β-Si3N4 (space group P63/m), C_N-Ge_Si pair, charge 0, spin 1/2, on the N site with 3 Si at a mean 1.73 Å, about Cs symmetry, nucleus: N with 3 Si at 1.74 to 1.75 Å, 2.84 Å from the atom with the most spin, mean of 2 alike | HSE06 | ¹⁴N isotropic hyperfine coupling constant 7.53 MHz | dipolar hyperfine coupling T of ¹⁴N (A∥ = A_iso + 2T) 3.52 MHz | e²Qq/h (¹⁴N) -1.94 MHz | asymmetry of the EFG tensor 0.01 | N↑ − N↓ in the atom's Voronoi cell 0.063 electrons | local s-channel spin population (PAW-sphere projection) 0.003 electrons